First-principles data

## Rb$_3$I$_2$Cl [Cmcm, #63]
optB88-vdW results
remark: doubtful: it includes the strain energy of another functional's geometry
formation energy referenced to the P63/mmc phases of RbI and RbCl: 22.46 meV atom⁻¹